Calculated properties

| formula | space group | theory | result |
|---|---|---|---|
| tetragonal Rb3AlF7 | P4/mbm, no. 127 | r2SCAN | average Bader volume per Rb atom 24.9 Å3; average Bader volume per Al atom 3.0 Å3; average Bader volume per F atom 15.3 Å3 |
| tetragonal PrCuSb2 | P4/nmm, no. 129 | r2SCAN | average Bader volume per Pr atom 21.5 Å3; average Bader volume per Cu atom 15.1 Å3; average Bader volume per Sb atom 30.6 Å3 |
| triclinic Co3(P2O7)2 | P-1, no. 2 | r²SCAN+U | average Bader volume per Co atom 9.6 Å3; average Bader volume per P atom 2.8 Å3; average Bader volume per O atom 15.2 Å3 |
| orthorhombic MnSnS3 | Pnma, no. 62 | r²SCAN+rVV10 | average Bader volume per Mn atom 9.3 Å3; average Bader volume per Sn atom 21.2 Å3; average Bader volume per S atom 23.3 Å3 |
| CaIrAsO6 | P-31c | r2SCAN | average Bader volume per Ca atom 12.3 Å3; average Bader volume per Ir atom 11.6 Å3; average Bader volume per As atom 6.0 Å3; average Bader volume per O atom 13.4 Å3 |
| Ta2NiSi2 | C2/m | r2SCAN | average Bader volume per Ta atom 14.3 Å3; average Bader volume per Ni atom 12.8 Å3; average Bader volume per Si atom 14.2 Å3 |
| cubic TiCr4Al | F-43m, no. 216 | r2SCAN | average Bader volume per Ti atom 10.3 Å3; average Bader volume per Cr atom 14.2 Å3; average Bader volume per Al atom 10.4 Å3 |
| TiNb2O7 | Cm | r2SCAN | average Bader volume per Ti atom 7.3 Å3; average Bader volume per Nb atom 9.5 Å3; average Bader volume per O atom 15.0 Å3 |